Computed values

Mn2Os(CN)6 (P-31m), 189Os Mössbauer spectrum | r2SCAN meta-GGA | osmium isomer shift δ_IS (rel. to Ir-189 source) -0.16 mm/s